Computed values

According to transition-state theory on ωB97M-V//r²SCAN+rVV10, the reaction O-[C6H15Si]* + Hf(NMe2)4 → O-Hf(NMe2)3* + [C6H15Si]NMe2 (Hf(NMe2)4 = tetrakis(dimethylamido)hafnium) at a full inhibitor layer of butyl(dimethylamino)dimethylsilane (bound by SiMe2(nBu)(NMe2) + H* → SiC6H15* + C2H7N; 2.5 per nm²) on OH-terminated amorphous HfO₂ (6.7 OH nm⁻²) (at a gas pressure of 10 Pa, in a 1.19 nm² simulation cell) (remark: not checked against measurements; from a constrained structure, not a true saddle; one patch of a glass that a learned potential made; with estimated vibrations) has a log10 of the rate constant of the reaction from the adsorbed state in s⁻¹ (250 °C) of -32.0.

At the transition-state theory on optB88-vdW//r²SCAN+rVV10 level, the reaction [C6H6N]* + SiH3(NSi2H6) → NSi2H6* + [C6H6N]SiH3* at a full inhibitor layer of aniline (bound by aniline → C6H6N* + ½ H2; 4.5 per nm²), less one molecule per cell, on bare TiN(100) (1.78 nm² cell, gas at 10 Pa) (remark: not checked against measurements; an unconfirmed saddle; the product can fall back, so it assumes a further step that takes 1 s; with estimated vibrations) shows a log10 of the net rate per site in s⁻¹, ignoring competing reactions (150 °C) of -16.0, a log10 of the net rate per site in s⁻¹, ignoring competing reactions (250 °C) of -16.0 and a log10 of the net rate per site in s⁻¹, ignoring competing reactions (350 °C) of -15.9.